{"compound": "NbCrRuZn", "space_group": "F-43m", "method": "DFT-r2SCAN", "Nb atomic magnetic moment μ(Nb) [μ_B]": -0.31, "Cr atomic magnetic moment μ(Cr) [μ_B]": 3.02, "Ru atomic magnetic moment μ(Ru) [μ_B]": 0.16}
{"compound": "C12H10N2S2Sn", "space_group": "P-1", "method": "r²SCAN+rVV10 shifted to the HSE06 gap", "refractive index extrapolated to infinite wavelength": 1.97, "high-frequency relative permittivity": 3.89, "refractive index at a wavelength of 589 nm": 2.09, "long-wavelength Δn": 0.238, "refractive-index anisotropy at 589 nm": 0.370, "Abbe coefficient": 7.2}
{"compound": "TiPt6Sb", "space_group": "P4/mmm", "method": "DFT-r2SCAN", "calculated electronic band gap Eg with SOC included [eV]": 0.00}
{"compound": "Ba3Pb2Cl10", "space_group": "R-3m", "method": "r²SCAN+rVV10", "ab-plane hole mass [m0]": 2.1}
{"compound": "YZrP2", "space_group": "P4/mmm", "method": "DFT-r2SCAN", "wavelength of the dip in R(λ) [nm]": 620, "reflectivity at the dip [%]": 31}
{"compound": "Ba4Sr2Ca3", "space_group": "P-1", "method": "DFT-r2SCAN", "first-neighbor distance r(Ca–Ca) [angstrom]": 4.15, "nearest-neighbour bond length d(Ba–Ca) [angstrom]": 4.18, "nearest-neighbour bond length d(Sr–Ca) [angstrom]": 4.18, "nearest-neighbour bond length d(Ba–Sr) [angstrom]": 4.20, "first-neighbor distance r(Ba–Ba) [angstrom]": 4.23}
{"compound": "La2CuAg3Sn4", "space_group": "P-4m2", "method": "DFT-r2SCAN", "ρ_calc [g cm⁻³]": 7.89}
{"compound": "Ca3Zn4Sn2", "space_group": "C2/m", "method": "DFT-r2SCAN", "density of states at the Fermi level with spin-orbit coupling [per eV per atom]": 0.30}